Computed values

[ωB97M-V//r2SCAN+rVV10] amorphous SiO2 with 4.1 Si-CH3 groups/nm², reaction HfCl4 → HfCl3* + Cl* (opening one of the surface's Si-O bonds), 1.45 nm² supercell (remark: r2SCAN+rVV10 missed its lab check on barriers; an unconfirmed saddle; may include the release of crowding strain; one patch of a glass that a learned potential made; the slab may have a lower form): activation barrier (from the adsorbed state) = 1.96 eV, transition-state energy (relative to the separated reactants) = 0.89 eV
[r2SCAN+rVV10] clean 2×1 two-atomic-layer Ge film on Si(001), reaction SiHCl3(g) → SiHCl2* + Cl* (dissociative adsorption; the two halves go to the two atoms of one dimer) at whichever two nearby dimer atoms give the lowest path (bare Ge and bare Ge), 2.36 nm² surface cell (remark: this method missed its lab check on barriers): activation barrier (from the adsorbed state) = 0.41 eV, transition-state energy (relative to the separated reactants) = 0.00 eV, reverse barrier = 1.62 eV, overall barrier (largest rise from any state to a later one) = 0.41 eV